When AuPtBa₂ (Amm2, no. 38) (at 3 GPa) is calculated with HSE06, the volume is 30 Å³/atom.

We ran MACE-MPA-0 (machine-learned potential) on ZnBa (Cmcm, no. 63) (remark: doubtful: it relaxed to a cell whose proportions differ from the given one's by over 8%) and found that its volume is 36 Å³/atom.

We ran HSE12s+SOC on ZrAg₂P₂ (P3̄m1, no. 164) and found that its volume is 19 Å³/atom.

We ran PBEsol on Ga2S2Se (Cc) and found that its volume is 23 Å³/atom.